1. amorphous SrTiO3, reaction Sr-O + NH3 → Sr-NH2 + H-O of one molecule with one Sr-O bond, at one 2.61 Å bond picked for a low product, with the attacked Sr bonded to 8 O, and the leaving O to 1 Ti and 3 Sr at angles of 87°, 104° and 159° to the bond, in the product: r2SCAN+rVV10 (remark: a learned potential made the glass; other bonds change too; the attacked bond doesn't fully break) Bader charge of the attacked Sr 1.62 e, Bader charge of the leaving O -1.36 e, Bader charge of the molecule's N -1.43 e, Bader charge of the transferred H 0.56 e